Compound & Case & Theory & Remark & Result \\
\hline
α-cristobalite SiO₂(101) with a single-silanol density of 4.9 nm⁻² & reaction O-SiHCl2* + NH2 → O-SiCl2* + NH3 (hydrogen abstraction by a radical; following O-H* + SiHCl3 → O-SiHCl2* + HCl; the grafted Si is bonded to one O of the surface), 1.63 nm² surface cell & r²SCAN+rVV10 & not checked against measurements; no other adsorption site was searched & E(pre-reaction complex) − E(surface) − E(gas-phase reactant) -0.05 eV \\
hydroxylated α-Al₂O₃(0001) with 15.3 bridging OH/nm² & reaction O-H* + SiMe2(NMe2)2 → O-SiMe2(NMe2)* + HNMe2 (first ligand exchange), surface cell area 1.37 nm² & r²SCAN+rVV10 & not checked against measurements & adsorption energy before reaction, E(adsorbed) − E(separated) -0.83 eV; reaction energy ΔE, separated reactants → separated products -0.94 eV; pre-desorption reaction energy, from separated reactants to adsorbed products -1.43 eV; desorption energy of the volatile product 0.48 eV \\
H-terminated Ge(001)-(2×1) except at the reaction site & reaction SiH3CH3(g) → SiH2CH3* + H* (dissociative adsorption) at the two atoms of one dimer (bare Ge and bare Ge), surface cell area 2.56 nm² & r²SCAN+rVV10 & not checked against measurements & adsorption energy before reaction, E(adsorbed) − E(separated) -0.49 eV; reaction energy relative to the separated reactants -1.75 eV \\
(2×1) Si(100) with one hydrogen atom chemisorbed on each atom of the surface dimers & etch step (*O)(*Si)(*SiH)SiH + HCl(g) → (*O)(*SiH)SiHCl + *SiH (HCl breaking the Si-Si back bond; O inserted in one of its back bonds), 1.18 nm² supercell & rev-vdW-DF2//r²SCAN+rVV10 & not checked against measurements & E_ads = E(surface + reactant) − E(surface) − E(reactant) -0.17 eV; reaction energy from separated reactants to product -0.84 eV \\
chlorinated m-HfO₂(1̄11) with Cl coverages of 2.3 nm⁻² terminal and 6.9 nm⁻² bridging & etch step *HfCl3 + HF(g) → *HfCl3-F + H (on 1 O) (HF splitting its H-F bond), surface unit cell of 1.31 nm² & HSE06-D3(BJ)//r²SCAN+rVV10 & not checked against measurements; includes the strain of a crowded layer & E_ads of the reactant prior to reaction (more negative = stronger binding) -0.33 eV; reaction energy from the separated reactants to the product 0.44 eV; energy change for the same dissociation on going from isolated reactants to the most stable product identified (whose bonding need not match the equation) -0.28 eV \\
Si₀.₅Ge₀.₅(100)-(2×1):H (one H per dimer atom) & etch step (*Ge)(*Si)Si(OH)2 + H2O(g) → (*Ge)Si(OH)3 + *SiH (H2O breaking the Si-Si back bond; once the site has reacted with 1 H2O), at the Si that starts bonded to O at 1.64, O at 1.65, Si at 2.36 and Ge at 2.41 Å, whose 2.36 Å bond breaks, 1.22 nm² cell & RPBE//r²SCAN+rVV10 & not checked against measurements; one random arrangement of the alloy & E_ads = E(surface + reactant) − E(surface) − E(reactant) -0.20 eV; reaction energy from separated reactants to product -0.41 eV \\
amorphous Si3N4 with 4.3 F and 4.3 NH per nm² & etch step (*N)SiF3 + COF2(g) → *N(COF) + SiF4(g) (COF2 breaking the last Si-N back bond; once the site has reacted with 2 HF), at the Si that starts bonded to F at 1.57, F at 1.58, F at 1.58 and N at 1.67 Å, whose 1.67 Å bond breaks, 1.16 nm² cell & r²SCAN+rVV10 & not checked against measurements; one patch of a glass that a learned potential made; one site of one small amorphous model; the surface is metastable, as it has a lower form & E_ads = E(surface + reactant) − E(surface) − E(reactant) -0.47 eV; ΔE_rxn (separated reactants → separated products, best site found) -1.00 eV \\